With PBEsol+D3(BJ), we obtain for an atomically thin sheet of Al$_{3}$In$_{3}$S$_{2}$Se$_{4}$ (remark: doubtful: it includes the strain energy of another functional's geometry) an energy of mixing from In3Se2S and Al3Se2S as such sheets of -9.831 meV/atom.